According to phonons alone in PBEsol, at 300 K, the zirconium telluride Zr₅Te₄ in I4/m has a 300 K mean free path of conduction electrons of 4.0 nm. At the phonons alone in PBEsol, at 300 K level, the Sc-Al compound Sc₅Al₄ in P6₃/mcm shows a 300 K mean free path of conduction electrons of 2.1 nm. According to phonons alone in PBEsol, at 300 K, S2 Se2 Y3 in C2/m has a 300 K mean free path of conduction electrons of 7.3 nm. According to phonons alone in r2SCAN, at 300 K, Sc4TiN5 in I4/mmm has a 300 K mean free path of conduction electrons of 10.5 nm and a resistivity due to electron-phonon scattering at 300 K of 30.69 μΩ·cm. At the phonons alone in r2SCAN, at 300 K level, the calcium nickel silicide CaNi₂Si in P6₃/mmc shows a 300 K mean free path of conduction electrons of 9.2 nm and a ρ_ph(300 K) from r2SCAN with any SOC correction of 11.62 μΩ·cm. At the the Boltzmann equation for a metal (on r2SCAN's electron-phonon coupling, with PBEsol's spin-orbit correction) level, the platinum silicide PtSi₂ in Pnnm shows a 300 K mean free path of conduction electrons of 7.7 nm, a resistivity due to electron-phonon scattering at 300 K of 29.40 μΩ·cm, an electrical resistivity of a square nanowire 8 nm wide at 300 K (r2SCAN, with any SOC correction) of 29.1 μΩ·cm, an electron transport relaxation time τ_tr at 300 K (Drude model, r2SCAN, incl. any SOC correction) of 11.6 fs, a r2SCAN electrical resistivity anisotropy ratio (max/min, including any SOC correction) of 2.90 and a r2SCAN electron-phonon resistivity at 300 K in the lowest-resistivity direction, including any SOC correction of 18.01 μΩ·cm. According to phonons alone in r2SCAN, at 300 K, Zr3GeC in Cmcm has a 300 K mean free path of conduction electrons of 5.13 nm and a ρ_ph(300 K) from r2SCAN with any SOC correction of 31.07 μΩ·cm. According to phonons alone in PBEsol, at 300 K, the calcium zinc silicide CaZnSi in P6₃/mmc has a 300 K mean free path of conduction electrons of 14.7 nm. At the phonons alone in PBEsol, at 300 K level, Ti10Ga3As3 in P-62m shows a 300 K mean free path of conduction electrons of 4.0 nm. At the phonons alone in PBEsol, at 300 K level, the hafnium niobium telluride Hf₂NbTe₂ in I4/mmm shows a 300 K mean free path of conduction electrons of 7.2 nm. According to phonons alone in PBEsol, at 300 K, the vanadium carbide V₂C in P-3m1 has a 300 K mean free path of conduction electrons of 9.1 nm. According to the Boltzmann equation for a metal (on r2SCAN's electron-phonon coupling, with PBEsol's spin-orbit correction), Ge1 Sc5 Te5 in C2/m has a 300 K mean free path of conduction electrons of 10.3 nm, a resistivity due to electron-phonon scattering at 300 K of 37.28 μΩ·cm, an electrical resistivity of a square nanowire 8 nm wide at 300 K (r2SCAN, with any SOC correction) of 56.1 μΩ·cm, an electron transport relaxation time τ_tr at 300 K (Drude model, r2SCAN, incl. any SOC correction) of 20.8 fs, a r2SCAN electrical resistivity anisotropy ratio (max/min, including any SOC correction) of 1.21 and a r2SCAN electron-phonon resistivity at 300 K in the lowest-resistivity direction, including any SOC correction of 33.94 μΩ·cm.